Task: estimate the RPBE//rev-vdW-DF2 result for dissociation of adsorbed Al(CH<sub>3</sub>)<sub>3</sub> into adsorbed Al(CH<sub>3</sub>)<sub>2</sub> and CH<sub>3</sub> on Al/Cu-terminated η2-CuAl(001) (axis setting b < c < a).
Answer: forward barrier E<sub>a</sub>,fwd, referenced to the adsorbed reactant 0.04 eV and transition-state energy referenced to the vapor-phase reactant -0.33 eV

Q: What does PBE0-D3(BJ)/SMD//B3LYP-D4 give for the aqueous cleavage of the Si-O bond of Si(OH)2-O in the ring Si(OH)2O(SiH2O) (a cluster model of strained SiO2) by OH⁻ (3 further explicit waters, etchant at 1 mol/L, a second alternative to the lowest path found, associative path) (remark: this method missed its lab check)?
A: The largest free energy barrier at 25 °C measured from the reactants or any preceding minimum is 45.7 kJ/mol.